Task: estimate the r²SCAN result for L12 TiIr3.
Answer: electron-phonon coupling strength λ 0.435 and mean free path of electrons at room temperature 7.539 nm

Task: estimate the GGA-PBEsol result for orthorhombic V3NbN4 (No. 25) (remark: doubtful).
Answer: electron-phonon coupling strength λ 0.089 and mean free path of electrons at room temperature 25.55 nm

Q: What does GGA-PBEsol give for BaSrMg (F-43m) (on the lattice of BaSrIn) (remark: doubtful: two programs disagree under PBEsol)?
A: The electron-phonon coupling strength λ is 0.538.

Q: What does GGA-PBEsol give for orthorhombic NbTa2Mo3 (No. 38) (lattice parameters set to NbW2Mo3 values)?
A: The electron-phonon coupling strength λ is 0.286 and the mean free path of electrons at room temperature is 14.48 nm.

Task: estimate the r²SCAN result for cubic Au7Rh (No. 225).
Answer: electron-phonon coupling strength λ 0.454 and mean free path of electrons at room temperature 10.09 nm

Task: estimate the GGA-PBEsol result for Ti2InC (P63/mmc) (+3.6% biaxial strain in the (10-10) plane).
Answer: electron-phonon coupling strength λ 0.138 and mean free path of electrons at room temperature 15.73 nm

Task: estimate the r²SCAN result for orthorhombic TaGeSi (No. 22).
Answer: electron-phonon coupling strength λ 0.384 and mean free path of electrons at room temperature 7.290 nm

Task: estimate the r²SCAN result for orthorhombic Ni2CoIn3 (No. 65).
Answer: electron-phonon coupling strength λ 0.204 and mean free path of electrons at room temperature 11.83 nm

Q: What does r²SCAN give for cubic In4LaY (No. 216)?
A: The electron-phonon coupling strength λ is 0.372 and the mean free path of electrons at room temperature is 6.902 nm.

Task: estimate the GGA-PBEsol result for orthorhombic LaYGaSn (No. 38) (lattice parameters set to LaYGaAl values).
Answer: electron-phonon coupling strength λ 0.409 and mean free path of electrons at room temperature 3.160 nm

Task: estimate the r²SCAN result for orthorhombic TaZrC2 (No. 59) (lattice parameters set to TaNbC2 values).
Answer: electron-phonon coupling strength λ 0.508 and mean free path of electrons at room temperature 7.700 nm

Q: What does GGA-PBEsol give for cubic Ca3InN (No. 221) (remark: doubtful: two programs disagree under PBEsol)?
A: The electron-phonon coupling strength λ is 0.287.